Computed values

Crystal	Space group	System	Theory	Remark	Result
K2NbSnO6	Fm-3m, No. 225	Nb_Sn^0, supercell of 40 atoms	mBEEF	-	DOS within ~0.4 eV of E_F 0.431 states/eV per atom
RbCaCO3F	P-6m2, No. 187	-	HSE12	-	theoretical VBM–CBM gap 6.60 eV
HfSHBr	R3m, No. 160	-	HSE06+D3	-	unit-cell edge length a 3.496 Å; length of lattice vector c 20.06 Å; volumetric mass density 6.840 g/cm^3; average nearest-neighbor distance ⟨d_NN⟩ 2.319 Å; average layer-to-layer distance 6.687 Å
Zn3V2O8	Cmce, No. 64	As_O (4-fold site), substituted fraction x = 1/16	LDA	doubtful: the moment doesn't fit the electron count, so bands are partly filled on this k-mesh	total magnetic moment per cell 0.503 Bohr magnetons; maximum atom-resolved spin moment 0.270 Bohr magnetons
ScSbSe3	R3m, No. 160	-	r2SCAN+rVV10	-	formation energy per atom -1.10 eV per atom
TiPdTe4	P-3m1, No. 164	Zr_Ti, substituted fraction x = 1/4	r2SCAN+SOC	-	DOS within ~0.4 eV of E_F 0.560 states/eV per atom
ZrTi5N	Cm, No. 8	-	PET-OMat-S (machine-learned potential)	-	bulk modulus 120 GPa
Ti2CoAl	R3m	(11-20) surface, 7.1 Å film	r2SCAN	doubtful	vacuum work function 3.44 eV
InBi	-	(010) film, about 8 Å thick (on the ordered crystal's own axes), with Tl for the outermost In	TASK	doubtful: the run may have ended in a false, metastable or unconverged electronic or spin state	vacuum work function 3.78 eV
NaBeP	P-6m2, No. 187	Al_Be, 12.5% Al substitution	TASK	doubtful	total magnetic moment per cell 0.444 Bohr magnetons; maximum atom-resolved spin moment 0.051 Bohr magnetons
CaSnO3(100) slab	Pnma, No. 62	11.4 Å thick film	r2SCAN	-	γ_surf 1.49 J/m2
Hf2GaN(10-10) slab	P6_3/mmc, No. 194	13.8 Å thick film	rev-vdW-DF2	-	vacuum work function 4.07 eV
YIrSi	Pnma, No. 62	Vac_Si^0, supercell of 24 atoms	HSE06	-	DOS within ~0.4 eV of E_F 0.341 states/eV per atom
Si8Ge3Sn5	P1	neutral Si vacancy (site 1 of 8), 32-atom cell	mBEEF	-	theoretical E_gap (HOMO-LUMO) 0.000 eV
MgPb2SSe2	P3m1, No. 156	-	PBEsol	-	formation energy per atom -0.77 eV per atom
AgCuNiSn	R-3m	(10-10) surface, 6.3 Å film	PBEsol	-	γ_surf 1.29 J/m2
PbGeN6Br2	Pm	-	PBEsol	doubtful: the cell and its end members may not have kept one structure	ΔH_mix relative to PbN3Br (P21/m) and GeN3Br (P21/m) 13.51 meV atom⁻¹
ordered Mg0.25Cd0.25Zn0.5Te	Amm2, No. 38	In_Zn, substituted fraction x = 1/8	HSE06	-	theoretical largest energy gap near the Fermi level 1.524 eV; theoretical E_gap (HOMO-LUMO) 0.000 eV
Ga7P6As	Cm	Ge substituting for P (site 4 of 6), 1 in 12	HSE06	doubtful: it includes the strain energy of another functional's geometry	ΔE_sub 1.96 eV
SnPtS2Te2	Imm2, No. 44	-	optB88-vdW	-	DOS within ~0.4 eV of E_F 0.193 states/eV per atom
Rb2MoWBr12	R-3m	-	BEEF-vdW	-	DOS within ~0.4 eV of E_F 0.520 states/eV per atom; spin polarization P close to the Fermi level 75.88 %; maximum atom-resolved spin moment 1.274 Bohr magnetons
VIr2Zn	P4/mmm	(110) surface, 9.9 Å film	rev-vdW-DF2	-	vacuum work function 5.22 eV
Pd4AuCu3	P4/mmm, No. 123	-	PBEsol	-	DOS within ~0.4 eV of E_F 0.902 states/eV per atom
InGaS3	P6_1, No. 169	Ru_In, substituted fraction x = 1/6	optB88-vdW	doubtful: it includes the strain energy of another functional's geometry	ΔE_sub 1.86 eV
Sr2Pt3AgGe4	C222, No. 21	In_Ge (site 3 of 3), substituted fraction x = 1/12	r2SCAN	-	ΔE_sub 0.01 eV
SrPdTe(11-20) slab	P-6m2, No. 187	6.9 Å thick film	r2SCAN	-	average nearest-neighbor distance ⟨d_NN⟩ 2.820 Å; film thickness measured between the outermost atomic centers 5.025 Å; closest atom–atom distance 2.560 Å
Cs4CaF5	I4/m, No. 87	Vac_F^0 (next to 2 Ca), supercell of 30 atoms	PBEsol	-	DOS within ~0.4 eV of E_F 0.221 states/eV per atom
Ba2Sc2O5	C2/c	H substituting for O (site 2 of 4), 1 in 20	r2SCAN	doubtful: two programs disagree under PBEsol	theoretical largest energy gap near the Fermi level 2.145 eV; theoretical E_gap (HOMO-LUMO) 0.633 eV
Sr2CrTaO6	I4/m	In substituting for Sr, 1 in 8	PBEsol	not the ground state	total magnetic moment per cell 11 Bohr magnetons; maximum atom-resolved spin moment 2.290 Bohr magnetons
NaCuHf2Se5	P2_1/m, No. 11	Mg_Cu, substituted fraction x = 1/4	r2SCAN+D3(BJ)	-	ΔE_sub -0.59 eV
Y3Cu2Ag	P4/mmm, No. 123	-	r2SCAN	-	elastic stiffness coefficient c33 113.9 GPa; elastic stiffness coefficient c44 34.69 GPa; ν_H 0.308; longitudinal sound speed in the polycrystalline material 4.280 km s⁻¹; isotropic aggregate V_S 2.252 km s⁻¹; elastic Debye temperature θ_D 268.5 K
Pd3Ag4(010) slab	Immm, No. 71	4.0 Å thick film	PBEsol	-	DOS within ~0.2 eV of E_F 0.557 states/eV per atom